First-principles data

At the DFT (PBE) level, TaRu$_3$ (Pm-3m) shows a DOS within ~0.4 eV of E$_F$ of 1.114 states/eV per atom.
According to DFT (PBEsol), Ag substituting for Cu in NiCuAl2 (P4/mmm) (12.5% Ag) has a DOS within ~0.4 eV of E$_F$ of 0.238 states/eV per atom.
According to DFT (PBE), CuInSn$_2$O$_6$ (R3) has a DOS within ~0.4 eV of E$_F$ of 0.147 states/eV per atom.
At the DFT (LDA) level, a neutral v$_\text{S}$ center in NbSSe (P-6m2) (periodic cell with 24 atoms) (remark: doubtful) shows a DOS within ~0.4 eV of E$_F$ of 0.599 states/eV per atom.
At the DFT (PBE) level, Al$_3$InN$_2$As$_2$ (P3m1) shows a DOS within ~0.4 eV of E$_F$ of 0.103 states/eV per atom.
According to DFT (LDA), In$_2$CO (R3m) has a DOS within ~0.4 eV of E$_F$ of 0.192 states/eV per atom.
According to DFT (PBEsol), Si substituting for Al in GaAlCO (P3m1) (1 in 9) has a DOS within ~0.4 eV of E$_F$ of 0.086 states/eV per atom.
At the GFN1-xTB (tight binding) level, a neutral Si$_\text{Ge}$ center in Si$_3$CGe$_2$ (I-4m2) (periodic cell with 30 atoms) shows a DOS within ~0.4 eV of E$_F$ of 0.097 states/eV per atom.
At the DFT (PBE) level, a Hf$_\text{Na}$ center (site 1 of 3) in KNa$_4$Ba (P-6m2) (Hf doping level: 12.5%) shows a DOS within ~0.4 eV of E$_F$ of 0.968 states/eV per atom.
According to SCAN, SiSn (R3m) (remark: doubtful) has a DOS within ~0.4 eV of E$_F$ of 0.107 states/eV per atom.
According to DFT (PBE), a neutral v$_\text{Se}$ center (next to 3 W) in TaWS$_2$Se$_2$ (P3m1) (periodic cell with 24 atoms) has a DOS within ~0.4 eV of E$_F$ of 0.410 states/eV per atom.
According to DFT (PBE), an Au$_\text{Ni}$ center in PdNi$_2$ (I4/mmm) (on 1 of 18 sublattice sites) has a DOS within ~0.4 eV of E$_F$ of 1.478 states/eV per atom, a spin polarisation near the Fermi level of -64.43 %, a net spin magnetization integrated over the cell of 14.34 μ_B and a largest single-site spin moment (m$_{max}$) of 0.761 μ_B.